First-principles data

Q: What does r²SCAN ΔSCF on r²SCAN+rVV10 geometries give for a surface Zr atom (bonded to 6 O, and to N of the adsorbate; 1.5 Å below the adsorbate-free surface's top heavy atom) beside intact adsorbed trisilylamine on hydroxylated monoclinic ZrO2(-111), with 4.5 bridging OH per nm² (coverage 0.75 per nm²) (remark: its lab check passed, but had no case like this; less sure for a transition metal in a compound)?
A: The ΔEB(Zr 3d5/2) relative to the substrate line is -0.01 eV, the initial-state component of the Zr 3d5/2 binding energy shift with respect to the substrate line is -0.06 eV and the core-hole screening contribution to the Zr 3d5/2 BE shift relative to the substrate signal is 0.05 eV.